Computed values

| crystal | space group | functional | spin splitting between the valence band edges [eV] | spin splitting between the conduction band edges [eV] |
|---|---|---|---|---|
| PdCuP2O7 | #15 | r2SCAN+U | 0.02 | 0.56 |
| K4O12Cl | #204 | r2SCAN | 0.01 | 0.09 |
| V2OF5 | #1 | r2SCAN+U | 2.72 | 1.12 |
| Mn2FeTi3P6O24 | #146 | r2SCAN+U | 1.70 | 0.01 |
| EuAl2Se2S2 | Cccm | r2SCAN+rVV10 | 2.44 | 0.38 |
| Mn2Mg3Si4O14 | #15 | r2SCAN+U | 0.57 | 1.18 |
| PuTl2NaCl6 | #14 | r2SCAN+U | 1.27 | 1.56 |
| Mn3Ni3Li4Te2O16 | #8 | r2SCAN+U | 0.22 | 1.08 |
| Cs2RbPuBr6 | P21/c | r2SCAN+U | 1.20 | 1.71 |
| CeScSe3 | Cmcm | r2SCAN | 0.41 | 0.07 |
| Eu3PbI8 | #156 | r2SCAN+rVV10 | 2.41 | 0.00 |
| PuPaNaS4 | #74 | r2SCAN+rVV10 | 2.39 | 0.81 |